DFT results

tetragonal CuAl3As2Se2 in P-4m2, (001) surface / r²SCAN / surface energy 0.31 J/m2
wurtzite-derived ZnSiN2 / r²SCAN / bulk modulus 214 GPa